Computed values

formula  system  theory  remark  work function [eV]
Co1 Ru1 Y2  thin (110)-oriented layer, with a thickness of about 7 Å  HSE06  doubtful  3.49